First-principles data

We ran PBE on the (0001) surface of CsLi3Pt6 (P-62m) and found that its workfunction is 1.34 eV.
We ran RPBE harmonic vibrations on Pt$_{3}$Sn on Ir/Pt(111) at 160 °C and −0.5% strain and found that its metal–adsorbate stretching frequency of CO adsorbed atop is 480 cm^-1.
When Ba4Pd11Cd2 (C2/m) is calculated with r²SCAN, the mass density is 8.55 g/cm^3, the energy of cohesion is 3.71 eV atom⁻¹ and the Fermi-level density of states is 0.446 per eV per atom.
When Al2O3: the α-Al2O3(0001) surface with 1 O and 3 H added, structure ac8ad3 is calculated with PBEsol, the energy difference ΔE with respect to the starting configuration is -2.99 eV.
We ran r²SCAN on Na7AuSc6O14 (P-1) and found that its mass density is 4.24 g/cm^3 and its energy above the convex hull of competing phases is 38 meV per atom.
We ran r²SCAN on GdIr$_{5}$ (P6/mmm, #191) (remark: the magnetic order is undecided) and found that its net magnetic moment μ is 1.15 Bohr magnetons per atom.
When AlAs on GaAs at +0% strain, cation first is calculated with PBEsol, the absolute barrier strain is 0.264 %.
We ran r²SCAN on V$_{In}^{0}$ in Cs$_{2}$InAlO$_{4}$ (I$\bar{4}$, #82) (In-rich limit) and found that its E$_{form}$ is 7.96 eV.
When the (111) surface of Zr$_{2}$Al$_{5}$Sn (P4/mmm, #123) is calculated with r²SCAN, the surface energy is 1.42 J/m^2.
When solute Sb in host Cu (T = 250 °C, −1.5 GPa applied) is calculated with LDA (remark: positive pressure is hydrostatic tension), the impurity–vacancy binding energy is 0.608 eV, the Ω$_{rel}$ of the solute is 11.0 Å³, the activation energy Q for solute diffusion is 1.73 eV and the log10 solute diff. coeff. (cm2/s) is -18.72.
In the lab, TlGaSe2 (monoclinic, C2/c) shows a band gap of 1.95 eV (indirect). We ran HSE06+D3 on thallium gallium diselenide (I$\bar{4}$m2, #119) and found that its theoretical energy gap is 1.25 eV.
We ran HSE06 on InSnF$_{7}$ (P2$_{1}$, #4) and found that its theoretical energy gap is 5.61 eV.